[PBEsol+DMFT] orthorhombic TaMn2AlB4 (No. 47): largest local d moment surviving at long times in the paramagnet = 1.213 Bohr magnetons, largest instantaneous d-shell magnetic moment = 2.240 Bohr magnetons, mass enhancement factor = 2.805